According to MS0, a 2D sheet of PbClI (P3m1, no. 156) (1-layer) (remark: doubtful) has an EA of 3.60 eV.
According to r2SCAN, Cu4SnSb (F-43m, no. 216) has a unit-cell parameter a of 7.214 Å.